We ran PET-OMat-S (machine-learned potential) on In₃ZnBa (I4mm) and found that its formation energy is -0.37 eV per atom. We ran rVV10 on 1T-platinum diselenide (+0.5% uniaxial strain along [11-20]) (remark: without LO-TO splitting) and found that its highest zone-center phonon is 206 cm⁻¹. When HgCd₃Ti₄ (I4/mmm) is calculated with PBEsol+SOC, the density of states within about 0.2 eV of the Fermi level is 1.088 states/eV per atom, the largest spin moment on one atom is 0.646 μB and the largest orbital moment on one atom, in size is 0.012 μB. When MgSrNI (P3̄m1) is calculated with HSE06 hybrid DFT, the calculated smallest direct gap is 2.060 eV. We ran r2SCAN+SOC on TiHfNS (P6₃mc) and found that its volume is 13.3 Å³ per atom. We ran PET-OMAD-S+D3(BJ) (machine-learned potential) on TiMgLi₂Se₄ (P2/m) and found that its volume is 17.8 Å³ per atom. When tetragonal copper nitroprusside (CuFeC₅N₆O) is calculated with DSH, the calculated band gap is 6.52 eV. We ran PET-MAD-S 1.6 (machine-learned potential) on SnCaSSe (Pmm2) and found that its volume is 25.8 Å³ per atom. When CdSiPSb (I212121) is calculated with MACE-MPA-0 (machine-learned potential), the formation energy is -0.03 eV per atom. We ran HSE06 hybrid DFT on Sn₄Cu (Ccce) and found that its volume is 24.0 Å³ per atom. When Ag2CdSiSe3Te (Cm) is calculated with DFT (PBEsol), the elastic Debye temperature is 183.5 K. When trirutile-type Bi₂MgO₆ (+2% uniaxial strain along [001]) is calculated with r2SCAN meta-GGA (remark: without LO-TO splitting), the highest zone-center phonon is 665 cm⁻¹.